First-principles data

At the optB86b-vdW on r²SCAN geometries level, Mo diffusion by exchange with a vacancy in RuAl in Pm-3m (starting from an Mo_Ru–V_Ru pair, whose minimum-energy arrangement puts Mo on the Al sublattice) (remark: not checked against measurements; an upper bound; activation energies built on it missed their lab check) shows a migration barrier in all three dimensions of 2.49 eV and a highest saddle-point energy for solute jumps, relative to the most stable solute–vacancy pair of 1.86 eV.